DFT results

When a surface Zn atom (bonded to 3 O, and to C of the adsorbate; 0.2 Å above the adsorbate-free surface's top heavy atom) beside the adsorbed product of the step ZnEt2 → ZnEt* + Et* on pristine wurtzite ZnO(10-10) (adsorbate coverage of 0.75 per nm²) is calculated with PBEsol ΔSCF on r2SCAN+rVV10 geometries (remark: its lab check passed, but had no case like this; the product may have lower forms), the XPS chemical shift of Zn 2p3/2 from the substrate component is -0.11 eV.

We ran PBEsol on rescaled r2SCAN geometries on S at a vacancy trap on the W sublattice of tungsten mononitride [Pm-3m] (remark: not checked against measurements; the lowest interstitial has a host atom off its site, which may take a high barrier to reach; in the undisturbed crystal it would dissolve less, bind to vacancies more strongly and perhaps move faster) and found that its common logarithm of the vacancy content per matrix atom that puts half of the S in S–vacancy complexes at 100 °C is -50.3, its common logarithm of the vacancy content per matrix atom that puts half of the S in S–vacancy complexes at 400 °C is -28.1 and its common logarithm of the vacancy content per matrix atom that puts half of the S in S–vacancy complexes at 800 °C is -17.9.

We ran LC-ωPBE-D3(BJ)/SMD//B3LYP-D4 on H<sub>3</sub>O⁺-mediated hydrolytic rupture of the Ti–N bond of the oxidized titanium nitride surface model Ti(OH)<sub>3</sub>-NHTi(OH)<sub>3</sub> in aqueous acid (1 M etchant, +3 explicit H2O, hydrolytic cleavage) (remark: this method missed its lab check; no saddle was found, so a constrained structure stands in for it; includes the metal's uptake of water; the metal may hold too few waters; forms with a further bridge, which can be much lower, were left out) and found that its free energy change from the separate reactants to the Ti-N bond-breaking transition state at 25 °C is -10.2 kJ/mol.

When the gas-phase ion-pair formation e⁻ + MnCp(CO)2(NCMe) → MnCp(CO)2⁻ + MeCN⁺ + e⁻ (NCMe: acetonitrile) is calculated with ωB97M-V//ωB97X-D3(BJ) (remark: not checked against measurements; the double hybrid and the other functionals disagree), the E<sub>th</sub> (thermochemical, 0 K) is 11.71 eV.

When a pair made of F on the O site and Hf on the Al site (F<sub>O</sub>–Hf<sub>Al</sub>) in corundum (alumina) (charge 0, atom: O with 2 Al at 1.77 to 1.79 Å and 1 Hf at 2.05 Å, 2.0 Å from the defect) is calculated with HSE06 ΔSCF on r2SCAN geometries (remark: such values missed their lab check), the O 1s core-level shift relative to the perfect crystal is -1.12 eV.

When the reaction Co(tmeda)Cl2* + O* → Co(CH3N(CH3)CH2CHN(CH3)CH3)Cl2* + OH* on Co(0001) (tmeda: tetramethylethylenediamine) is calculated with rev-vdW-DF2 (remark: this method puts whole depositions too far uphill; a bond is so stretched that an adsorbate may be little more than its pieces), the surface reaction energy ΔE, each adsorbate in its own cell is 1.16 eV.

We ran r2SCAN + T-matrix and Boltzmann transport on Pb on the In site (Pb<sub>In</sub>) in indium arsenide (charge state +1, free-carrier scattering neglected, defect concentration 1 × 10²⁰ cm⁻³) (remark: this method missed its lab check on dopants that give free carriers; the defect's scattering is probably a little low; the host's gap nearly or wholly closes in this functional) and found that its drop in κ<sub>lat</sub> at T = 300 K is 31 % and its defect-induced thermal resistivity at 300 K is 18 m K/kW.

When zinc-blende-type AlN alloyed with Be and Ge at cation fractions of 8.33% and 8.33%, respectively (unstressed, disorder represented by a single Al<sub>40</sub>Be<sub>4</sub>Ge<sub>4</sub>N<sub>48</sub> quasirandom cell) is calculated with HSE06 on r2SCAN+rVV10 geometries (remark: this method missed its lab check), the computed band gap (counting any defect levels) is 4.0 eV.

When the gas-phase protolysis WBr2F3 + HF → WBrF4 + HBr is calculated with transition-state theory with Eckart tunneling on ωB97M-V//ωB97X-D3(BJ) (remark: this method missed its lab check on rates; overstated, as the saddle lies below the reactants; strong spin-orbit coupling is left out), the base-10 logarithm of the high-pressure-limit probability of reaction per collision at 100 °C is -2.2, the base-10 logarithm of the high-pressure-limit probability of reaction per collision at 200 °C is -2.7, the base-10 logarithm of the high-pressure-limit probability of reaction per collision at 300 °C is -3.0 and the base-10 logarithm of the high-pressure-limit probability of reaction per collision at 400 °C is -3.2.

When a short-circuited metal-insulator-metal stack (metal: Mo(110), insulator: wurtzite Al<sub>0.67</sub>Sc<sub>0.33</sub>N(0001)) (8 cation planes thick, ordered alloy with zigzag chains of the rarer cation, bcc Mo strained to fit the film, abrupt single-domain model, polarized from bottom to top, with one N vacancy in the outermost layer at the bottom interface, one per 83 Å², neutral cell, planes counted from the interface that the polarization points away from) is calculated with r2SCAN+rVV10 (remark: not checked against measurements), the out-of-plane polar displacement of cations relative to anions in cation layer 1 is 0.51 Å, the out-of-plane polar displacement of cations relative to anions in cation layer 2 is 0.51 Å, the out-of-plane polar displacement of cations relative to anions in cation layer 3 is 0.51 Å, the out-of-plane polar displacement of cations relative to anions in cation layer 4 is 0.52 Å, the out-of-plane polar displacement of cations relative to anions in cation layer 5 is 0.52 Å and the out-of-plane polar displacement of cations relative to anions in cation layer 6 is 0.52 Å.

When Ta on the Mo site (Ta<sub>Mo</sub>) in molybdenum monocarbide [P-6m2] is calculated with r2SCAN meta-GGA, the Bader charge on Ta is 1.82 e, the μ(Ta) is 0 μB, the Ω<sub>rel</sub> is 2.1 Å^3, the shortest Ta-C interatomic distance is 2.22 Å and the shortest Ta-Mo interatomic distance is 2.82 Å.

We ran BEEF-vdW on rev-vdW-DF2 geometries on an ordered monolayer of the amine C6H7N (R-NH2 → RNH2*, R = phenyl) on pristine Ta(110) (4.35 molecules/nm², 2 per cell) (remark: not checked against measurements) and found that its work function of the unfunctionalized surface is 5.01 eV.

When an O atom (bonded to 1 Ga and 2 Zn; 2.70 Å from the defect) at an O vacancy holding one H (charge -1; as H on metal; the missing O was bonded to 1 In and 2 Zn; nearest metals Zn at 1.6 Å, Zn at 1.8 Å, In at 1.8 Å, In at 2.8 Å and Zn at 2.8 Å) in amorphous oxide with a metal composition of In:Ga:Zn = 1:1:4 is calculated with r2SCAN meta-GGA (remark: such values missed their lab check; a learned potential made the glass; metals trap two of the electrons, and in HSE06 such forms are almost never as stable as charge +1), the ¹⁷O NMR quadrupolar coupling parameter C_Q is 4.95 MHz and the asymmetry parameter of the nuclear quadrupole interaction is 0.54.

When InAlP<sub>2</sub> in the P-4m2 structure with 6.25% substitution of In by Ge (6.8×10²⁰ cm⁻³) (ordered alloy phase, periodic dopants in the neutral charge state, undoped r2SCAN lattice vectors, spin-orbit effects omitted) is calculated with TASK on r2SCAN geometries (remark: not checked against measurements; other states lie between the host-like edges; the band edge that is followed isn't the host's outermost in this method), the computed Δ(E<sub>C</sub> − E<sub>V</sub>) on doping for the host-like band edges is -0.034 eV.

We ran r2SCAN with semicore states on an O atom (bonded to 3 In at 2.03 to 2.10 Å) in amorphous oxide with a metal composition of In:Ga:Zn = 10:1:1 (non-defective cell, melt-quench realization 7) (remark: such values missed their lab check; a learned potential made the glass; the sign means little, as η is near 1) and found that its ¹⁷O NMR quadrupolar coupling parameter C_Q is 4.04 MHz.

We ran LAK with a full core hole on r2SCAN geometries on an O atom (of a hydroxyl; neighbours In at 2.16 Å (which has 5 O), In at 2.36 Å (7 O), In at 2.47 Å (6 O); H at 0.979 Å; 0.98 Å from the defect) at interstitial H (charge +1; as a hydroxyl; nearest metals In at 2.7 Å, In at 2.7 Å, In at 2.8 Å, In at 2.9 Å and In at 3.0 Å) in amorphous indium-gallium oxide (3:1 In:Ga) (1 eV line broadening, absolute energy scale set by the measured peak of ZnO) (remark: such values missed their lab check; a learned potential made the glass; includes a lasting rearrangement of the glass) and found that its O K-edge onset energy (σ = 0.25 Mb) is 533.45 eV, its O K-edge XAS centroid (528–548 eV) is 539.04 eV, its O K-edge XAS peak position (1st of 3 peaks) is 535.4 eV, its O K-edge XAS peak position (peak 2 of 3) is 537.9 eV and its O K-edge XANES peak position (peak 3 of 3) is 546.6 eV.

When the band of the Si-O stretch of O bonded to Mo and Si (mixed with the bend of OH bonded to Si; one mode per cell) at the reacting site after the step O-H* + Mo(NMe2)4 → O-Mo(NMe2)3* + HNMe2 on α-cristobalite SiO2(101) with 4.9 single silanols per nm² (1.6 nm² cell) is calculated with DFT (PBEsol) (remark: the product may have lower forms), the ⟨d⟩ of the stretching bonds is 1.607 Å.

We ran DD-PBE0 on HSE06 geometries on a pair made of Al on the Si site and Mg on the Si site (Al<sub>Si</sub>–Mg<sub>Si</sub>) in 4H-silicon carbide [P6<sub>3</sub>mc] (4H polytype, charge -1, spin 1, on the hexagonal site of Si and the quasi-cubic site of Si, about Cs symmetry, nucleus: C with 3 Si at 1.85 to 1.86 Å and 1 Al at 1.99 Å, 3.01 Å from the atom with the most spin) and found that its ¹³C isotropic hyperfine parameter a<sub>iso</sub> is 8.54 MHz, its dipolar ¹³C hyperfine coupling constant T (A∥ = a<sub>iso</sub> + 2T) is 3.79 MHz and its integrated spin magnetization in the atom's Voronoi volume is 0.072 electrons.

We ran LAK on r2SCAN geometries on a Ga atom (bonded to 5 O; 3.26 Å from the defect) at an O vacancy holding one H (charge -1; as H on metal; the missing O was bonded to 1 Ga and 3 Zn; nearest metals Zn at 1.7 Å, Zn at 1.9 Å, Ga at 2.2 Å, Zn at 2.6 Å and Ga at 3.2 Å) in amorphous gallium-zinc oxide (1:1 Ga:Zn) (remark: such values missed their lab check; a learned potential made the glass; metals trap two of the electrons) and found that its ⁷¹Ga quadrupolar coupling constant C_Q is -14.3 MHz.

When Sc(Me-amd)Cp2 adsorbed on Al/Sc-terminated Al3Sc(111) precovered with 15.3 Al per nm² (2.03 nm² cell, Me-amd: N,N'-dimethylacetamidinate) is calculated with RPBE//rev-vdW-DF2 (remark: the same calculation in rev-vdW-DF2 missed its lab check on clean surfaces; the surface itself rearranges; the layer rearranges into a higher form than its reference, and a lower one may exist), the E<sub>ad</sub> (negative = bound) is 0.31 eV.

When Ba on the Mg site (Ba<sub>Mg</sub>) in ordered Mg<sub>0.5</sub>Zn<sub>0.5</sub>O [Pmc2<sub>1</sub>] (ordered alloy) is calculated with r2SCAN meta-GGA, the barium Bader net charge at a total defect charge of 0 is 1.47 e.

We ran r2SCAN ΔSCF on r2SCAN+rVV10 geometries on a Cl atom (bonded to Ta; Cl-Ta 2.37 Å) of intact adsorbed TaCl5 on pristine Al(111) (adsorbate coverage of 0.91 per nm²) (remark: not checked against measurements; a charge-transfer final state, so the main line may lie higher) and found that its ΔE<sub>B</sub>(Cl 2p3/2) + Φ(adsorbate-free surface), relative to the average over 5 Cl bonded to Ta in gaseous TaCl<sub>5</sub> is -4.53 eV and its final-state (screening) part of the Cl 2p3/2 shift (relative to Cl bonded to Ta in gaseous TaCl5, a mean over 5 such atoms, after adding the adsorbate-free surface's work function) is -2.12 eV.

We ran rev-vdW-DF2 on an adsorbed palladium cluster of 4 atoms on single-layer MoTe<sub>2</sub> (unreacted with the surface) (remark: the same calculation in r2SCAN+rVV10 missed its lab check; rests on an intact structure that is metastable against reacting with the surface) and found that its E<sub>upright</sub>/heaped − E<sub>flat</sub> is -0.08 eV.

We ran HSE06 hybrid DFT on N replacing O near the amorphous SiO<sub>2</sub>/amorphous InGaZnO<sub>4</sub> interface (structural model 2) (depth in a-InGaZnO<sub>4</sub> = 3.5 Å, relative to interface 1) (remark: one site in one model; the glass itself may hold the carrier; the defect moves or rebonds away from this site; includes a wider rearrangement of the stack; an unsure charge correction; this method missed its lab check) and found that its (+7/+5) charge transition level above the VBM of amorphous InGaZnO<sub>4</sub> is 0.09 eV.